Computed values

Task: estimate the HISS + one-dimensional multiphonon theory with HSE06 coupling result for P on Si's site next to interstitial O in beta-Si3N4 in P63/m (net spin 0 μB at charge +1 and 1 μB at charge 0, in a metastable form at charge 0) (remark: the pair isn't bound at some charges; the carrier changes its orbital on the way; from an extrapolated curve; near or past the s-wave limit, so it only shows fast capture; such values missed their lab check badly, and real capture can be far faster).
Answer: direct multiphonon capture cross-section at 300 K (electron capture at charge +1) 5.1e-13 cm²